Relaxed structures from a DFT study of Al(C2H5)3 adsorbed on Al/Rh-terminated RhAl(110) precovered with 5.9 Cl per nm²

They can include metastable forms and reference structures, such as a clean host or a free molecule. Learned potentials proposed many of the starting structures, and made any amorphous part.

A slab (Al33C6Cl6H15Rh32), relaxed in rev-vdW-DF2 with the first 32 atoms held:
92
Lattice="10.3569 0 0 -3.4523 9.7646 0 0 0 25" pbc="T T F"
Rh 0.863 1.221 6
Al 3.452 1.221 6
Rh 6.042 1.221 6
Al 8.631 1.221 6
Al 0 3.662 6
Rh 2.589 3.662 6
Al 5.178 3.662 6
Rh 7.768 3.662 6
Rh -0.863 6.103 6
Al 1.726 6.103 6
Rh 4.315 6.103 6
Al 6.905 6.103 6
Al -1.726 8.544 6
Rh 0.863 8.544 6
Al 3.452 8.544 6
Rh 6.042 8.544 6
Al 0 0 8.114
Rh 2.589 0 8.114
Al 5.178 0 8.114
Rh 7.768 0 8.114
Rh -0.863 2.441 8.114
Al 1.726 2.441 8.114
Rh 4.315 2.441 8.114
Al 6.905 2.441 8.114
Al -1.726 4.882 8.114
Rh 0.863 4.882 8.114
Al 3.452 4.882 8.114
Rh 6.042 4.882 8.114
Rh -2.589 7.324 8.114
Al 0 7.324 8.114
Rh 2.589 7.324 8.114
Al 5.179 7.324 8.114
Rh 0.846 1.211 10.173
Al 3.444 1.218 10.205
Rh 6.045 1.213 10.21
Al 8.637 1.225 10.226
Al -0.012 3.672 10.194
Rh 2.583 3.679 10.173
Al 5.164 3.665 10.231
Rh 7.744 3.673 10.221
Rh -0.866 6.112 10.219
Rh 4.303 6.107 10.204
Al -1.724 8.546 10.229
Rh 0.878 8.538 10.239
Rh 6.05 8.545 10.207
Al 1.738 6.109 10.266
Al 6.886 6.114 10.254
Al 3.463 8.543 10.253
Rh 2.524 0.064 12.202
Rh 7.752 0.091 12.24
Rh -0.823 2.478 12.188
Rh 4.213 2.46 12.188
Rh 0.862 4.827 12.217
Al 1.705 2.431 12.312
Rh 5.921 4.892 12.266
Rh 2.63 7.341 12.334
Rh 7.736 7.407 12.252
Al 6.893 2.438 12.422
Al 8.528 4.952 12.356
Al 0.05 7.298 12.42
Al 5.203 7.32 12.378
Al 1.787 9.752 12.416
Al 0.004 0.026 12.526
Al 3.374 4.86 12.528
Cl -0.694 4.199 14.228
Cl 4.199 0.777 14.271
Cl -1.178 7.514 14.348
Cl 9.103 0.171 14.436
Cl 6.429 3.548 14.376
H 2.182 5.116 14.527
H 3.903 4.458 14.59
Cl 2.667 7.808 14.778
H 2.056 2.595 14.973
C 2.951 4.615 15.155
H 5.78 6.715 15.35
C 2.424 3.316 15.737
H 3.2 2.787 16.31
Al 3.473 6.193 16.327
H 1.576 3.51 16.41
C 5.432 6.515 16.386
H 5.936 5.57 16.667
H 0.518 7.375 16.902
H 0.439 5.612 16.997
H 5.407 8.603 17.07
C 5.892 7.646 17.318
H 6.982 7.812 17.272
C 0.766 6.514 17.542
C 2.264 6.478 17.875
H 0.136 6.588 18.444
H 2.561 7.406 18.395
H 5.642 7.424 18.368
H 2.474 5.661 18.591

A slab (Al33C6Cl6H15Rh32), relaxed in rev-vdW-DF2 with the first 32 atoms held:
92
Lattice="10.3569 0 0 -3.4523 9.7646 0 0 0 25" pbc="T T F"
Rh 0.863 1.221 6
Al 3.452 1.221 6
Rh 6.042 1.221 6
Al 8.631 1.221 6
Al 0 3.662 6
Rh 2.589 3.662 6
Al 5.178 3.662 6
Rh 7.768 3.662 6
Rh -0.863 6.103 6
Al 1.726 6.103 6
Rh 4.315 6.103 6
Al 6.905 6.103 6
Al -1.726 8.544 6
Rh 0.863 8.544 6
Al 3.452 8.544 6
Rh 6.042 8.544 6
Al 0 0 8.114
Rh 2.589 0 8.114
Al 5.178 0 8.114
Rh 7.768 0 8.114
Rh -0.863 2.441 8.114
Al 1.726 2.441 8.114
Rh 4.315 2.441 8.114
Al 6.905 2.441 8.114
Al -1.726 4.882 8.114
Rh 0.863 4.882 8.114
Al 3.452 4.882 8.114
Rh 6.042 4.882 8.114
Rh -2.589 7.324 8.114
Al 0 7.324 8.114
Rh 2.589 7.324 8.114
Al 5.179 7.324 8.114
Rh 0.877 1.207 10.235
Rh 6.023 1.235 10.188
Al 8.64 1.228 10.238
Al 0.013 3.66 10.234
Rh 2.585 3.652 10.211
Al 5.16 3.661 10.23
Rh 7.785 3.655 10.17
Rh -0.865 6.105 10.216
Al 1.719 6.12 10.214
Rh 4.305 6.106 10.199
Al 6.907 6.105 10.187
Rh 0.834 8.555 10.192
Al 3.446 8.559 10.226
Rh 6.027 8.56 10.213
Al 3.435 1.225 10.289
Al -1.738 8.544 10.28
Rh 7.662 0.107 12.238
Rh 9.434 2.527 12.236
Rh 0.927 4.918 12.208
Rh 6.03 4.917 12.164
Rh 7.668 7.295 12.214
Rh 2.509 7.413 12.193
Al 5.133 0.029 12.345
Rh 4.28 2.496 12.326
Al 6.887 2.491 12.343
Rh 2.567 0.005 12.405
Al -1.712 4.873 12.411
Al 3.463 4.911 12.416
Al 5.122 7.363 12.38
Al 1.713 2.435 12.488
Al -0.08 7.385 12.486
Al -3.44 9.731 12.473
Cl 7.46 5.569 14.3
Cl 3.819 6.498 14.271
Cl 5.491 9.461 14.34
Cl 0.402 2.55 14.413
Cl 0.403 6.186 14.398
C 2.827 0.032 14.639
H 2.636 1.122 14.72
Cl 5.027 2.61 14.825
H 0.438 9.531 14.778
H -1.605 7.935 15.244
C -1.537 8.985 15.555
H -2.552 9.401 15.562
H 2.924 9.381 15.602
H 2.36 4.192 15.815
H 1.717 8.143 16.006
Al 3.857 1.394 16.351
C 2.388 8.902 16.439
H -1.181 8.973 16.605
C 2.553 4.026 16.885
H 3.143 8.356 17.027
H 1.51 2.122 17.065
H 3.532 4.479 17.108
C 2.52 2.53 17.243
C 5.071 0.161 17.28
H 1.791 4.598 17.44
H 5.784 0.827 17.806
H 1.056 9.419 18.084
H 2.697 2.4 18.328

A slab (Al33C6Cl6H15Rh32), relaxed in rev-vdW-DF2 with the first 32 atoms held:
92
Lattice="10.3569 0 0 -3.4523 9.7646 0 0 0 25" pbc="T T F"
Rh 0.863 1.221 6
Al 3.452 1.221 6
Rh 6.042 1.221 6
Al 8.631 1.221 6
Al 0 3.662 6
Rh 2.589 3.662 6
Al 5.178 3.662 6
Rh 7.768 3.662 6
Rh -0.863 6.103 6
Al 1.726 6.103 6
Rh 4.315 6.103 6
Al 6.905 6.103 6
Al -1.726 8.544 6
Rh 0.863 8.544 6
Al 3.452 8.544 6
Rh 6.042 8.544 6
Al 0 0 8.114
Rh 2.589 0 8.114
Al 5.178 0 8.114
Rh 7.768 0 8.114
Rh -0.863 2.441 8.114
Al 1.726 2.441 8.114
Rh 4.315 2.441 8.114
Al 6.905 2.441 8.114
Al -1.726 4.882 8.114
Rh 0.863 4.882 8.114
Al 3.452 4.882 8.114
Rh 6.042 4.882 8.114
Rh -2.589 7.324 8.114
Al 0 7.324 8.114
Rh 2.589 7.324 8.114
Al 5.179 7.324 8.114
Rh 0.847 1.223 10.203
Al 3.444 1.228 10.216
Rh 6.053 1.208 10.192
Al 8.648 1.223 10.204
Al -0.001 3.679 10.229
Rh 2.595 3.658 10.212
Al 5.181 3.664 10.205
Rh 7.751 3.671 10.208
Rh -0.891 6.101 10.215
Al 1.732 6.105 10.215
Rh 4.304 6.107 10.193
Rh 6.092 8.499 10.237
Rh 0.846 8.556 10.196
Al 3.46 8.552 10.216
Al 6.91 6.109 10.266
Al -1.729 8.528 10.272
Rh 2.637 0.001 12.225
Rh 7.774 0.058 12.171
Rh -0.796 2.46 12.193
Rh 4.3 2.504 12.181
Rh 6.037 4.927 12.248
Rh 0.847 4.972 12.213
Rh 2.646 7.322 12.187
Al 5.202 0.032 12.441
Al 6.923 2.454 12.391
Al -0.009 7.35 12.361
Al -3.393 9.708 12.403
Al 1.736 2.458 12.47
Al 3.48 4.891 12.498
Al 8.608 4.887 12.503
Rh -2.566 7.264 12.526
Al 5.162 7.336 12.466
Cl 9.207 0.357 14.293
Cl 5.697 2.131 14.319
Cl 1.718 8.452 14.344
Cl 2.187 1.294 14.425
Cl -1.169 3.677 14.38
Cl 2.15 4.802 14.404
H 4.242 7.976 14.512
Al 6.383 6.135 14.6
H -1.917 8.606 14.631
C -2.214 7.56 14.767
H -0.195 6.718 15.007
C 4.752 7.225 15.134
H 4.011 6.411 15.223
H 7.249 7.73 15.422
C -1.131 6.835 15.569
H 7.149 3.991 15.881
H -1.423 5.831 15.895
H 4.537 3.931 15.967
C 6.532 4.859 16.142
H -0.892 7.423 16.473
C 4.96 7.864 16.524
H 5.624 8.738 16.487
C 5.191 4.387 16.725
H 7.095 5.403 16.923
H 3.995 8.212 16.933
H 4.622 5.204 17.19
H 5.387 7.154 17.246
H 5.354 3.624 17.504

A slab (Al33C6Cl6H15Rh32), relaxed in rev-vdW-DF2 with the first 32 atoms held:
92
Lattice="10.3569 0 0 -3.4523 9.7646 0 0 0 25" pbc="T T F"
Rh 0.863 1.221 6
Al 3.452 1.221 6
Rh 6.042 1.221 6
Al 8.631 1.221 6
Al 0 3.662 6
Rh 2.589 3.662 6
Al 5.178 3.662 6
Rh 7.768 3.662 6
Rh -0.863 6.103 6
Al 1.726 6.103 6
Rh 4.315 6.103 6
Al 6.905 6.103 6
Al -1.726 8.544 6
Rh 0.863 8.544 6
Al 3.452 8.544 6
Rh 6.042 8.544 6
Al 0 0 8.114
Rh 2.589 0 8.114
Al 5.178 0 8.114
Rh 7.768 0 8.114
Rh -0.863 2.441 8.114
Al 1.726 2.441 8.114
Rh 4.315 2.441 8.114
Al 6.905 2.441 8.114
Al -1.726 4.882 8.114
Rh 0.863 4.882 8.114
Al 3.452 4.882 8.114
Rh 6.042 4.882 8.114
Rh -2.589 7.324 8.114
Al 0 7.324 8.114
Rh 2.589 7.324 8.114
Al 5.179 7.324 8.114
Rh 0.863 1.217 10.21
Al 3.445 1.235 10.211
Rh 6.031 1.226 10.199
Al 8.632 1.219 10.187
Rh 2.569 3.669 10.196
Al 5.174 3.681 10.224
Rh 7.752 3.675 10.213
Rh -0.852 6.094 10.24
Rh 4.293 6.122 10.192
Al 6.909 6.112 10.235
Al -1.716 8.541 10.232
Rh 0.859 8.534 10.209
Al 3.437 8.547 10.235
Rh 6.057 8.536 10.176
Al -0.008 3.658 10.261
Al 1.713 6.102 10.276
Rh 2.663 0.021 12.199
Rh 7.751 0.045 12.172
Rh 9.417 2.402 12.2
Rh 4.232 2.537 12.191
Rh 5.952 4.984 12.235
Rh 7.705 7.405 12.236
Rh 0.85 4.87 12.339
Rh 2.594 7.346 12.326
Al 5.191 0.034 12.417
Al 6.853 2.481 12.403
Al -1.706 4.848 12.431
Al 3.431 4.921 12.379
Al 5.16 7.374 12.374
Al -3.434 9.749 12.426
Al 1.655 2.462 12.492
Al 0.001 7.325 12.485
Cl 9.154 0.671 14.3
Cl 5.487 1.655 14.268
Cl 7.303 4.443 14.294
H 0.897 5.405 14.272
Cl 2.098 1.221 14.399
Cl -1.29 7.332 14.394
H 1.99 3.952 14.749
Cl 2.332 7.899 14.75
C 1.226 4.672 15.082
H 4.545 4.935 15.099
H -0.386 3.174 15.302
H 5.187 7.39 15.315
C 0.087 4.009 15.84
C 4.321 5.499 16.027
H -0.696 4.736 16.095
Al 2.398 6 16.128
H 6.346 6.377 16.197
C 5.288 6.684 16.162
H 0.47 3.593 16.788
H 4.506 4.77 16.841
H 5.088 7.274 17.071
H 0.343 8.3 17.089
H -0.519 6.776 17.333
C 0.279 7.415 17.742
C 1.62 6.672 17.823
H 2.383 7.323 18.288
H 1.529 5.804 18.503
H -0.065 7.764 18.73

A slab (Al33C6Cl6H15Rh32), relaxed in rev-vdW-DF2 with the first 32 atoms held:
92
Lattice="10.3569 0 0 -3.4523 9.7646 0 0 0 25" pbc="T T F"
Rh 0.863 1.221 6
Al 3.452 1.221 6
Rh 6.042 1.221 6
Al 8.631 1.221 6
Al 0 3.662 6
Rh 2.589 3.662 6
Al 5.178 3.662 6
Rh 7.768 3.662 6
Rh -0.863 6.103 6
Al 1.726 6.103 6
Rh 4.315 6.103 6
Al 6.905 6.103 6
Al -1.726 8.544 6
Rh 0.863 8.544 6
Al 3.452 8.544 6
Rh 6.042 8.544 6
Al 0 0 8.114
Rh 2.589 0 8.114
Al 5.178 0 8.114
Rh 7.768 0 8.114
Rh -0.863 2.441 8.114
Al 1.726 2.441 8.114
Rh 4.315 2.441 8.114
Al 6.905 2.441 8.114
Al -1.726 4.882 8.114
Rh 0.863 4.882 8.114
Al 3.452 4.882 8.114
Rh 6.042 4.882 8.114
Rh -2.589 7.324 8.114
Al 0 7.324 8.114
Rh 2.589 7.324 8.114
Al 5.179 7.324 8.114
Rh 0.84 1.236 10.187
Al 3.44 1.23 10.184
Rh 6.045 1.227 10.175
Al 8.625 1.214 10.216
Al -0.013 3.683 10.234
Rh 2.583 3.676 10.213
Al 5.19 3.661 10.235
Rh 7.76 3.669 10.217
Rh -0.893 6.118 10.223
Al 1.722 6.103 10.2
Rh 4.349 6.087 10.207
Rh 0.85 8.547 10.194
Al 3.455 8.54 10.19
Al 6.912 6.103 10.323
Al -1.738 8.527 10.254
Rh 6.073 8.514 10.254
Rh 2.562 0.034 12.148
Rh 2.626 7.299 12.123
Rh 7.668 0.002 12.184
Rh 4.302 2.392 12.175
Rh 9.411 2.471 12.212
Rh 0.832 4.976 12.229
Rh 5.986 4.887 12.337
Al 10.34 0.029 12.406
Al 6.904 2.383 12.444
Al 1.647 2.494 12.366
Al 3.464 4.88 12.448
Al 0.004 7.379 12.445
Al 1.704 9.747 12.397
Al -1.707 4.893 12.46
Rh -2.547 7.341 12.53
Al 5.228 7.293 12.503
Cl 2.796 1.776 14.249
Cl 4.483 8.444 14.342
Cl -0.423 1.302 14.361
Cl 6.111 3.229 14.408
Cl 2.229 5.022 14.389
Cl 1.184 8.444 14.357
H -1.806 8.936 14.412
H -1.306 3.93 14.472
Al 7.327 6.03 14.776
C -2.377 8.095 14.82
H -0.528 5.356 15.118
H 6.998 8.498 15.098
C -1.467 4.779 15.17
H 4.868 5.908 15.506
H -0.568 7.41 15.911
C 5.81 5.953 16.079
C -1.604 7.702 16.108
H 5.898 4.956 16.544
H 7.896 3.447 16.61
C 8.754 4.133 16.564
H -2.069 6.91 16.716
H -0.699 3.551 16.811
H 5.679 8.034 16.821
H -1.592 8.597 16.753
C 5.673 6.999 17.196
H 8.62 4.883 17.359
H 4.726 6.869 17.745
H 6.482 6.917 17.938

A slab (Al33C6Cl6H15Rh32), relaxed in rev-vdW-DF2 with the first 32 atoms held:
92
Lattice="10.3569 0 0 -3.4523 9.7646 0 0 0 25" pbc="T T F"
Rh 0.863 1.221 6
Al 3.452 1.221 6
Rh 6.042 1.221 6
Al 8.631 1.221 6
Al 0 3.662 6
Rh 2.589 3.662 6
Al 5.178 3.662 6
Rh 7.768 3.662 6
Rh -0.863 6.103 6
Al 1.726 6.103 6
Rh 4.315 6.103 6
Al 6.905 6.103 6
Al -1.726 8.544 6
Rh 0.863 8.544 6
Al 3.452 8.544 6
Rh 6.042 8.544 6
Al 0 0 8.114
Rh 2.589 0 8.114
Al 5.178 0 8.114
Rh 7.768 0 8.114
Rh -0.863 2.441 8.114
Al 1.726 2.441 8.114
Rh 4.315 2.441 8.114
Al 6.905 2.441 8.114
Al -1.726 4.882 8.114
Rh 0.863 4.882 8.114
Al 3.452 4.882 8.114
Rh 6.042 4.882 8.114
Rh -2.589 7.324 8.114
Al 0 7.324 8.114
Rh 2.589 7.324 8.114
Al 5.179 7.324 8.114
Rh 0.867 1.226 10.227
Al 3.459 1.216 10.216
Rh 6.059 1.223 10.171
Al 8.633 1.22 10.229
Rh 2.583 3.658 10.227
Al 5.179 3.654 10.23
Rh 7.766 3.656 10.203
Rh -0.86 6.11 10.204
Al 1.724 6.103 10.233
Rh 4.323 6.089 10.218
Al 6.919 6.094 10.246
Al -1.717 8.547 10.235
Rh 0.864 8.525 10.175
Al 3.463 8.534 10.198
Rh 6.056 8.541 10.218
Al 0.003 3.663 10.251
Rh 4.392 2.36 12.21
Rh 2.596 7.369 12.199
Rh -0.752 9.725 12.216
Rh 4.275 9.747 12.198
Rh -0.822 2.373 12.255
Rh 6.086 4.791 12.251
Al -1.726 4.891 12.338
Rh 0.943 4.875 12.263
Rh -2.492 7.315 12.252
Al 5.279 7.252 12.35
Al 1.748 9.75 12.324
Al 0.01 0.005 12.44
Al 3.447 4.873 12.437
Al 6.918 2.407 12.486
Al 1.683 2.478 12.477
Al 0.029 7.323 12.546
Cl 4.15 8.038 14.207
Cl 2.745 1.674 14.316
Cl 4.669 4.731 14.374
Cl -2.937 8.647 14.383
Cl 8.253 2.456 14.465
Cl 0.48 6.109 14.454
H 5.858 0.752 15.157
H 7.644 5.129 15.488
H 0.428 3.475 15.888
C 5.639 0.582 16.229
H 1.626 9.397 16.293
H 4.952 1.387 16.535
C 7.625 5.233 16.587
H -0.063 1.122 16.788
H 7.013 6.125 16.806
H 4.114 9.49 16.777
H -1.702 5.458 16.903
Al 8.028 2.233 17.026
C 0.529 3.213 16.954
H 6.026 3.807 16.964
C 6.924 0.576 17.067
H 1.598 3 17.13
C -0.373 2.033 17.336
C 7.077 3.971 17.266
H 0.282 4.119 17.529
H 6.664 0.394 18.128
H -0.235 1.784 18.406
H 7.041 4.129 18.362

A slab (Al32Cl6Rh32), relaxed in rev-vdW-DF2 with the first 32 atoms held:
70
Lattice="10.3569 0 0 -3.4523 9.7646 0 0 0 25" pbc="T T F"
Rh 0.863 1.221 6
Al 3.452 1.221 6
Rh 6.042 1.221 6
Al 8.631 1.221 6
Al 0 3.662 6
Rh 2.589 3.662 6
Al 5.178 3.662 6
Rh 7.768 3.662 6
Rh -0.863 6.103 6
Al 1.726 6.103 6
Rh 4.315 6.103 6
Al 6.905 6.103 6
Al -1.726 8.544 6
Rh 0.863 8.544 6
Al 3.452 8.544 6
Rh 6.042 8.544 6
Al 0 0 8.114
Rh 2.589 0 8.114
Al 5.178 0 8.114
Rh 7.768 0 8.114
Rh -0.863 2.441 8.114
Al 1.726 2.441 8.114
Rh 4.315 2.441 8.114
Al 6.905 2.441 8.114
Al -1.726 4.882 8.114
Rh 0.863 4.882 8.114
Al 3.452 4.882 8.114
Rh 6.042 4.882 8.114
Rh -2.589 7.324 8.114
Al 0 7.324 8.114
Rh 2.589 7.324 8.114
Al 5.179 7.324 8.114
Rh 0.853 1.228 10.24
Al 3.441 1.228 10.235
Rh 6.034 1.236 10.207
Al 8.634 1.228 10.241
Rh 7.781 3.647 10.189
Al 0.007 3.664 10.239
Rh 2.575 3.654 10.204
Al 5.166 3.663 10.219
Rh -0.866 6.106 10.217
Al 1.716 6.115 10.217
Rh 4.291 6.115 10.199
Al 6.906 6.104 10.188
Al -1.736 8.543 10.24
Rh 0.856 8.543 10.186
Al 3.452 8.563 10.221
Rh 6.044 8.553 10.203
Rh 6.015 4.92 12.143
Rh 2.577 0.004 12.231
Rh 7.688 0.082 12.217
Rh 9.43 2.526 12.249
Rh 0.918 4.925 12.217
Rh 7.669 7.304 12.221
Rh 2.504 7.421 12.203
Rh 4.231 2.533 12.265
Al 5.138 0.051 12.373
Al 3.445 4.921 12.435
Al 8.635 4.864 12.411
Al 5.124 7.365 12.388
Al 1.733 2.449 12.532
Al 6.882 2.467 12.505
Al -0.091 7.376 12.494
Al 6.906 9.724 12.482
Cl 7.497 5.701 14.268
Cl 3.816 6.507 14.273
Cl 5.526 2.272 14.414
Cl 0.474 2.462 14.429
Cl 0.409 6.198 14.397
Cl 5.526 9.438 14.353
